DFT results

yttrium monobromide [P3̄m1, trigonal], lanthanum replacing yttrium (La_Y), 25% La / r2SCAN+D3(BJ) / density of states within about 0.4 eV of the Fermi level: 0.975 states/eV per atom
CrNiAs [P6̄2m, hexagonal], silicon replacing arsenic (Si_As) (next to 3 Cr and 6 Ni), 1 in 9 / GGA-PBE / density of states within about 0.4 eV of the Fermi level: 0.613 states/eV per atom / spin polarisation near the Fermi level: 23.21 % / net spin moment of the cell: 26.27 μB / largest spin moment on one atom: 2.724 μB
dinickel germanide [P6₃/mmc, hexagonal], cadmium replacing germanium (Cd_Ge), 8.33% Cd / GGA-PBE / density of states within about 0.4 eV of the Fermi level: 0.607 states/eV per atom
Ru11Rh [Amm2], neutral Ru vacancy (site 8 of 8), 36-atom cell / r2SCAN+D3(BJ)-ATM / density of states within about 0.4 eV of the Fermi level: 0.867 states/eV per atom
A15 Nb₃Ga [Pm3̄n, cubic], aluminum replacing gallium (Al_Ga), 25% Al / LDA (VWN) / density of states within about 0.4 eV of the Fermi level: 1.284 states/eV per atom
CdAl₇ [P2/m, monoclinic], zinc replacing aluminum (Zn_Al) (site 4 of 5), 7.14% Zn / GGA-PBE / density of states within about 0.4 eV of the Fermi level: 0.396 states/eV per atom
ordered PtS₀.₂₅Se₀.₇₅Te [P3m1, trigonal] / LDA / density of states within about 0.4 eV of the Fermi level: 0.354 states/eV per atom
HfZr₂CN₂ [P3m1, trigonal], hydrogen replacing nitrogen (H_N) (next to 3 Hf and 3 Zr), 1 in 8 / AM05 / density of states within about 0.4 eV of the Fermi level: 0.290 states/eV per atom